{"compound": "Ra2Ru2O7", "space_group": "R-3m", "method": "r²SCAN", "density ρ [g/cm3]": 7.92, "energy relative to competing phases [meV atom⁻¹]": 298, "E_coh [eV/atom]": 4.80}
{"compound": "intermetallic Zr3Cr2Ga6", "space_group": "Pmmn, no. 59", "method": "r²SCAN", "density ρ [g/cm3]": 7.02, "energy relative to competing phases [meV atom⁻¹]": 27, "E_coh [eV/atom]": 4.23, "N(E_F) [per eV per atom]": 0.51}
{"compound": "NiCrO4 (nickel chromium oxide)", "space_group": "Cmcm, no. 63", "method": "r²SCAN", "density ρ [g/cm3]": 4.27, "energy relative to competing phases [meV atom⁻¹]": -91, "E_coh [eV/atom]": 4.90}
{"compound": "L10 IrMn", "method": "r²SCAN", "density ρ [g/cm3]": 15.14, "energy relative to competing phases [meV atom⁻¹]": -132, "E_coh [eV/atom]": 5.65, "N(E_F) [per eV per atom]": 0.47}
{"compound": "Mg4CdO5", "space_group": "C2/m", "method": "r²SCAN", "density ρ [g/cm3]": 4.75, "energy relative to competing phases [meV atom⁻¹]": 58, "E_coh [eV/atom]": 4.78}
{"compound": "pyrochlore O7Ti2Y2", "method": "r²SCAN", "density ρ [g/cm3]": 4.98, "energy relative to competing phases [meV atom⁻¹]": 9, "E_coh [eV/atom]": 7.05, "experiment": "density = 5.03 g/cm³ (pyrochlore, directly measured density)"}
{"compound": "intermetallic AgZn2Al", "space_group": "R-3m, no. 166", "method": "r²SCAN", "density ρ [g/cm3]": 7.12, "energy relative to competing phases [meV atom⁻¹]": 38, "E_coh [eV/atom]": 2.35, "N(E_F) [per eV per atom]": 0.26}
{"compound": "BaFSe", "space_group": "Cmce, no. 64", "method": "r2SCAN+rVV10", "density ρ [g/cm3]": 5.17, "energy relative to competing phases [meV atom⁻¹]": 26, "E_coh [eV/atom]": 4.84}
{"compound": "As4BeCdSi2", "space_group": "I-4, no. 82", "method": "r²SCAN", "density ρ [g/cm3]": 4.64, "energy relative to competing phases [meV atom⁻¹]": 43}
{"compound": "CsSrH3", "space_group": "Pm-3m", "method": "r²SCAN", "density ρ [g/cm3]": 3.22, "energy relative to competing phases [meV atom⁻¹]": 23, "E_coh [eV/atom]": 2.38}
{"compound": "Ti5FeSb2", "space_group": "I4/mcm", "method": "r²SCAN", "density ρ [g/cm3]": 6.43, "energy relative to competing phases [meV atom⁻¹]": 28, "E_coh [eV/atom]": 4.59, "N(E_F) [per eV per atom]": 0.92}
{"compound": "Al2IrO6 (aluminum iridium oxide)", "space_group": "P42/mnm, no. 136", "method": "r²SCAN", "density ρ [g/cm3]": 6.67, "energy relative to competing phases [meV atom⁻¹]": 41, "E_coh [eV/atom]": 5.60, "N(E_F) [per eV per atom]": 0.12}
{"compound": "BaCoO2 (barium cobalt oxide)", "space_group": "P3121, no. 152", "method": "r2SCAN+U", "density ρ [g/cm3]": 5.63, "energy relative to competing phases [meV atom⁻¹]": -2}
{"compound": "ordered AlSb0.5P0.5", "space_group": "P-4m2, no. 115", "method": "r²SCAN", "density ρ [g/cm3]": 3.48, "energy relative to competing phases [meV atom⁻¹]": 77, "E_coh [eV/atom]": 3.71}
{"compound": "ISe4V", "space_group": "C2/c, no. 15", "method": "r2SCAN+D4", "density ρ [g/cm3]": 4.86, "energy relative to competing phases [meV atom⁻¹]": 23, "N(E_F) [per eV per atom]": 0.19}
{"compound": "D022 Ni3Ta", "method": "r²SCAN", "density ρ [g/cm3]": 12.35, "energy relative to competing phases [meV atom⁻¹]": -73, "E_coh [eV/atom]": 5.82, "N(E_F) [per eV per atom]": 0.36}